Within DFT (r2SCAN), NaAuC2 in P4/mmm is found to have an enthalpy of formation of 0.13 eV atom⁻¹.
Within DFT (LDA), In2Al5As7 in R3m (remark: doubtful: it includes the strain energy of another functional's geometry) is found to have an enthalpy of formation of -0.37 eV atom⁻¹.
Within r²SCAN+rVV10, Cu3ZnAl2 in P4/mmm is found to have an enthalpy of formation of -0.18 eV atom⁻¹.
Within DFT (r2SCAN), BeCd2Zn3Te6 in P3m1 is found to have an enthalpy of formation of -0.51 eV atom⁻¹.
Mn2WSi in Ama2 was studied in MACE-MPA-0 (machine-learned potential), where its enthalpy of formation equals -0.22 eV atom⁻¹.
HfMoWC2 in R3m was studied in DFT (r2SCAN), where its enthalpy of formation equals -0.25 eV atom⁻¹.
NiAs-type chromium(II) selenide in P63/mmc was studied in hybrid DFT (HSE06) (remark: not the ground state), where its enthalpy of formation equals -0.75 eV atom⁻¹.
BaFeRhP2 in I-4m2 was studied in DFT (PBEsol), where its enthalpy of formation equals -0.98 eV atom⁻¹.
Pb3Bi2Se6 in R-3m was studied in DFT (PBEsol) (remark: doubtful: it includes the strain energy of another functional's geometry), where its enthalpy of formation equals -0.46 eV atom⁻¹.
W3MoSO7 in Pm was studied in r²SCAN+D3(BJ), where its enthalpy of formation equals -1.89 eV atom⁻¹.
Within hybrid DFT (HSE06), CaZn2Ag2 in I4/mmm (remark: doubtful: it includes the strain energy of another functional's geometry) is found to have an enthalpy of formation of -0.16 eV atom⁻¹.
Y2NiZnSi2 in Pmm2 was studied in hybrid DFT (HSE06), where its enthalpy of formation equals -0.78 eV atom⁻¹.
Ba2SnS3 in P-3m1 was studied in DFT (PBEsol), where its enthalpy of formation equals -1.54 eV atom⁻¹.
sodium bismuth fluoride (NaBiF4) in I41/amd was studied in DFT (LDA) (remark: doubtful: it includes the strain energy of another functional's geometry), where its enthalpy of formation equals -2.74 eV atom⁻¹.
TlVBr6 in C2/m was studied in DFT (PBEsol), where its enthalpy of formation equals -0.82 eV atom⁻¹.
Within vdW-DF3-opt1, Pt3TeS2Se3 in Cm (remark: doubtful: it includes the strain energy of another functional's geometry) is found to have an enthalpy of formation of -0.39 eV atom⁻¹.
delafossite CuAlO2 in R-3m was studied in DFT (PBEsol), where its enthalpy of formation equals -2.11 eV atom⁻¹.
Within PET-OMat-S (machine-learned potential), Rb2HgGeSe4 in I-42m is found to have an enthalpy of formation of -0.69 eV atom⁻¹.
NbZn2 in I4/mmm was studied in TM (remark: doubtful: the cell isn't fully relaxed), where its enthalpy of formation equals -0.13 eV atom⁻¹.
Within DFT (r2SCAN), TaAsO in P21/c is found to have an enthalpy of formation of -1.38 eV atom⁻¹.
Within MACE-MPA-0 (machine-learned potential), LaYTl2S4 in P2/m is found to have an enthalpy of formation of -1.51 eV atom⁻¹.
PbHgSe2 in R3m was studied in DFT (LDA), where its enthalpy of formation equals -0.15 eV atom⁻¹.
Al5P2AsSb2 in R3m was studied in DFT (PBEsol), where its enthalpy of formation equals -0.30 eV atom⁻¹.
Within DFT (LDA), In3GaTeS3 in Pm (remark: doubtful: it relaxed to a cell whose proportions differ from the given one's by over 8%) is found to have an enthalpy of formation of -0.49 eV atom⁻¹.
Ag2CdSnS2Se2 in Fmm2 was studied in hybrid DFT (HSE06), where its enthalpy of formation equals -0.45 eV atom⁻¹.
Within DFT (PBEsol), CuPd2In3 in P-3m1 is found to have an enthalpy of formation of -0.33 eV atom⁻¹.
elpasolite CLYC in Fm-3m was studied in DFT (r2SCAN), where its enthalpy of formation equals -2.46 eV atom⁻¹.
Within MACE-MPA-0 (machine-learned potential), BeOsPb in I4mm is found to have an enthalpy of formation of 0.41 eV atom⁻¹.
RhCu2Ga in P4/mmm was studied in SCAN (remark: doubtful: it includes the strain energy of another functional's geometry), where its enthalpy of formation equals -0.34 eV atom⁻¹.
Sc5Co4Ni in P4/mmm was studied in vdW-DF-cx (remark: doubtful: it includes the strain energy of another functional's geometry), where its enthalpy of formation equals -0.42 eV atom⁻¹.
Within r²SCAN+D3(BJ), Rh4Cu in I4/m is found to have an enthalpy of formation of 0.04 eV atom⁻¹.
Within PET-OMAD-S (machine-learned potential), Pb2MgSnS4 in P2/m is found to have an enthalpy of formation of -0.72 eV atom⁻¹.